According to r²SCAN+rVV10, harmonic, KCuTe [P63/mmc, #194] (element: Cu) has a one-dimensional root-mean-square displacement of copper at 298 K from r2SCAN of 0.121 angstrom.
At the r²SCAN, harmonic level, Cu2HgSnTe4 [I-42m, #121] (element: Cu) shows a one-dimensional root-mean-square displacement of copper at 298 K from r2SCAN of 0.139 angstrom.
According to r²SCAN, harmonic, CsCuS [Cmcm, #63] (element: Cu) has a one-dimensional root-mean-square displacement of copper at 298 K from r2SCAN of 0.155 angstrom.